DFT results

* atomic N adsorbed on Ru(0001) precovered with 11.8 O per nm², 1.02 nm² cell: r2SCAN+rVV10//rev-vdW-DF2 (remark: the same calculation in rev-vdW-DF2 missed its lab check on clean surfaces) formation energy (reference species: NH3(g), H2(g)) 1.29 eV, change in adsorption energy relative to the clean surface (positive = weaker binding) 1.67 eV
* Ni(cyclo[C(CHCH3)CHCHCHCH])(EtCp) adsorbed on Ni(111): optB88-vdW//rev-vdW-DF2 (remark: the same calculation in rev-vdW-DF2 missed its lab check) E_form (ref. Ni(s), CH4(g), H2(g)) 12.04 eV
* hydrogen interstitial near the heterointerface of an amorphous Al2O3 film on amorphous InGaZn4O7, on the a-InGaZn4O7 side, 1.7 Å from interface 2, bonds: 1 O at charge +1, 2 Zn at charge -1, Fermi level at the valence band maximum of a-InGaZn4O7, chemical potential from H2 molecules: HISS (remark: one site in one model; its depth differs with its charge; not checked against measurements) ΔH_f (q = +1) -3.49 eV
* RhI adsorbed on Si-terminated MnP-type RhSi(011) (axes b < a < c): rev-vdW-DF2 (remark: this method missed its lab check) E_form (ref. Rh(s), HI(g), H2(g)) -1.32 eV
* interstitial Cl in amorphous In-Ga-Zn oxide (In:Ga:Zn = 4:2:3), at a site where it rests at charge -1 as a chloride ion, with Cl bonded to Zn at 2.39 Å, In at 2.78 Å, In at 2.82 Å, Fermi level at the conduction band minimum, against ½Cl2: r2SCAN (remark: a learned potential made the glass; not checked against measurements; one site in one model) charged-state formation energy (q = -1) -1.46 eV
* Mo(OH) adsorbed on the Mo (321) facet: optB88-vdW//rev-vdW-DF2 (remark: the same calculation in rev-vdW-DF2 missed its lab check; some starts fell apart, so it may be short-lived) E_form (ref. Mo(s), H2O(g), H2(g)) -1.14 eV
* NH2NH adsorbed on Rh(111) precovered with 4.0 Cl per nm², 1.01 nm² cell: rev-vdW-DF2 (remark: this method missed its lab check on clean surfaces) formation energy (reference species: NH3(g), H2(g)) 0.64 eV, change in adsorption energy relative to the clean surface (positive = weaker binding) 0.19 eV
* Cl_O in amorphous In-Ga-Zn-O (In:Ga:Zn = 2:1:1), O site, originally CN = 4 with r(O–Zn) = 1.99, 2.02 Å and r(O–In) = 2.15, 2.17 Å, E_C − E_F = 0, w.r.t. ½Cl2 and ½O2: DD-PBE0 (remark: a learned potential made the glass; not checked against measurements; one site in one model) charged-state formation energy (q = +1) 2.24 eV
* atomic Si adsorbed on Ni/Si-terminated NiSi(111) precovered with 2.6 Si per nm², slab area 1.54 × 10⁻¹⁴ cm² per cell: optB88-vdW//rev-vdW-DF2 (remark: the same calculation in rev-vdW-DF2 missed its lab check on clean surfaces) formation energy (reference species: SiH4(g), H2(g)) 0.26 eV
* surface-bound Cu(CF3C(O)CC(CF3)O) on copper (111): rev-vdW-DF2 (remark: this method missed its lab check) energy of formation from Cu(s), H2O(g), CH4(g), HF(g) and H2(g) 10.60 eV
* SiF on Si-terminated C54 TiSi2(111) with 17.6 preadsorbed Si atoms per nm², slab area 1.36 × 10⁻¹⁴ cm² per cell: optB88-vdW//rev-vdW-DF2 (remark: the same calculation in rev-vdW-DF2 missed its lab check on clean surfaces; the surface itself rearranges; the layer rearranges into a lower form than its reference; the layer has a lower arrangement that the search missed; the search may have missed a lower arrangement of the layer) E_form (ref. HF(g), SiH4(g), H2(g)) -1.78 eV
* F on O's site in amorphous In-Ga oxide (In:Ga = 1:2), at an O site originally bonded to Ga at 1.90 Å, Ga at 1.90 Å, Ga at 1.97 Å, In at 2.54 Å, Fermi level at the conduction band minimum, against ½F2 and ½O2: HSE06 (remark: a learned potential made the glass; not checked against measurements; one site in one model; includes a lasting rearrangement of the glass) charged-state formation energy (q = -1) 2.01 eV